Calculated properties

When triclinic Cr3Si4O12 [No. 1] is calculated with r2SCAN+U+rVV10, the cell volume per atom is 11.7 Å3/atom.

We ran r2SCAN+U on monoclinic yttrium nickel oxide (Y3NiO6) [No. 14] and found that its cell volume per atom is 12.5 Å3/atom.

We ran r2SCAN+rVV10 on Zr3O7 [P-1] and found that its cell volume per atom is 11.7 Å3/atom.

We ran r2SCAN meta-GGA on Cr2GaGe [P4/nmm] and found that its cell volume per atom is 15.7 Å3/atom.

When orthorhombic TiP3N6 [No. 29] is calculated with r2SCAN+rVV10, the cell volume per atom is 11.3 Å3/atom.

When triclinic BiMg2Se3F [No. 1] is calculated with r2SCAN+rVV10, the cell volume per atom is 21.6 Å3/atom.

We ran r2SCAN+rVV10 on rhombohedral lithium titanium telluride (LiTi2Te4) [No. 166] and found that its cell volume per atom is 27.2 Å3/atom.

When Y2ZrN2S2 [Pnma] is calculated with r2SCAN+rVV10, the cell volume per atom is 18.7 Å3/atom.